DFT results

r2SCAN on HSE06 geometries run on beta-trisilicon tetranitride, Re_Si defect, charge 0, spin 1/2, about Cs symmetry, nucleus: Re with 5 N at 1.89 to 2.58 Å, part of the defect and with the most spin (remark: transition-metal guests' couplings missed their lab check; the orbital term is left out, and may be large) finished: axial ¹⁸⁷Re hyperfine coupling b (A∥ = a + 2b) = -194 MHz